formula	system	method	remark	result
otherwise clean InN(11-20)	reaction NH3(g) + C2H5* → NH2* + C2H6(g) (exchange with a surface group; the molecule's H atom bonds to the surface group's C atom, and the rest of the molecule stays on the surface) at a surface In atom, a neighbouring N bears H, 1.40 nm² cell	r2SCAN+rVV10	not checked against measurements; the barrier may be largely the molecule's release from another site; the path ends above the lowest product, and the step's own rise may be far lower	overall barrier (largest rise from any state to a later one, desorption included) 1.78 eV
fluorinated β-Ga2O3 (010) surface with an F coverage of 11.6 nm⁻²	ligand transfer F* + SiCl2(CH3)2 → Cl* + SiFCl(CH3)2, which hands Cl to a top Ga atom (originally bonded to 3 F and 2 O), surface unit cell of 1.37 nm²	RPBE//r2SCAN+rVV10	r2SCAN+rVV10 missed its lab check on barriers; a more strongly bound state lies off this path; the ligand ends on another atom; the surface is metastable, as it has a lower form	overall barrier (largest rise from any state to a later one, desorption included) 0.73 eV
diffusion of subsurface N toward the Si-terminated TaSi2(10-12) surface	least strongly bound atom of the N adlayer (4.9 nm⁻², 5 per cell), from its lowest-energy site within 2.15 Å below the surface to its lowest-energy adsorption site, other adatoms remaining on the surface	rev-vdW-DF2	not checked against measurements	overall barrier (without zero-point energy) 0.49 eV; zero-point correction to the barrier -0.02 eV; rate prefactor (300 °C) 9.3e+12 s⁻¹
outward diffusion of F at the Al-terminated θ-CuAl2(001) surface	the most weakly bound atom of an adsorbed layer of 9.6 F atoms/nm² (7 per cell), with the others left on the surface, from its most stable site 2.15 to 5 Å deep to that up to 2.15 Å deep	BEEF-vdW on rescaled rev-vdW-DF2 geometries	not checked against measurements; the layer reconstructs the surface, and other reconstructions may be lower; a whole plane shifted sideways, so it may depend on the slab's size; the saddle leads to a state with a displaced host atom	overall barrier (without zero-point energy) 0.42 eV
in-diffusion of F at Ni-terminated δ-Ni2Si(100)	b < a < c setting, least strongly bound atom of a 9.6 nm⁻² F adlayer (5/cell), the rest staying adsorbed, lowest-energy surface site → lowest-energy site ≤ 2.15 Å deep	BEEF-vdW on rescaled rev-vdW-DF2 geometries	not checked against measurements; the layer reconstructs the surface, and other reconstructions may be lower; metastable, as a structure with another adatom moved lies lower; the saddle leads to a state with another adatom moved	overall barrier (without zero-point energy) 2.68 eV
inward N diffusion at Rh(100)	10.4 N/nm² adlayer (6/cell), weakest-bound atom, subsurface ≤ 2.15 Å deep → 2.15–4.3 Å deep, most stable site of each range, rest on the surface	RPBE on rescaled rev-vdW-DF2 geometries	not checked against measurements; a whole plane shifted sideways, so it may depend on the slab's size; metastable, as a structure with one of the layer's atoms under the surface lies lower	overall barrier (without zero-point energy) 0.78 eV
hydroxylated (101) surface of α-cristobalite SiO2 with 4.9 single silanol groups nm⁻²	etch step (*O)3SiF + HF(g) + NH3(g) → (*O)2SiF2 + *OH + NH3(g) (HF breaking the Si-O back bond, with NH3 as the proton's relay), surface unit cell of 1.63 nm²	r2SCAN+rVV10	this method missed its lab check on barriers; a better way to the gas may need less	overall barrier (largest rise from any state to a later one, desorption included) 1.73 eV
LaF3(0001)	ligand transfer F* + Al(CH3)3 → CH3* + AlF(CH3)2, which hands CH3 to a top La atom (originally bonded to 9 F; already with 2 CH3 in place of as many F), 1.33 nm² cell	RPBE//r2SCAN+rVV10	r2SCAN+rVV10 missed its lab check on barriers; a higher saddle may lie on the way; the barrier may be largely the molecule's release from another site; the ligand ends on another atom	overall barrier (largest rise from any state to a later one, desorption included) 1.69 eV